DFT results

## (110)-oriented Pd₄NiAl₅ surface [P4/mmm], 6.3 Å film
BEEF-vdW results
workfunction: 4.89 eV

## (110)-oriented IrPdSi₂ surface [P2₁/m], 8.8 Å film
r²SCAN+SOC results
workfunction: 4.75 eV

## (001)-oriented Ca₃RhCu surface [Pmmn], 19.4 Å film
r²SCAN+SOC results
workfunction: 3.27 eV

## (100)-oriented IrRhCo₂ surface [I4̄m2], 3.6 Å film
HSEsol results
workfunction: 4.72 eV

## (001)-oriented KSmF₄ surface [Pnma], 15.3 Å film
PBEsol results
remark: doubtful: the run may have ended in a false, metastable or unconverged electronic or spin state
workfunction: 4.51 eV

## (112̄0)-oriented LaPd₂Ga surface [R3̄m], 13.1 Å film
r2SCAN results
workfunction: 3.70 eV

## (100)-oriented FeRhNi₂ surface [I4/mmm], 7.1 Å film
PBEsol results
workfunction: 4.79 eV

## (010)-oriented Sr₂CaAu surface [Pnma], 20.6 Å film
v2-sregTM results
workfunction: 2.65 eV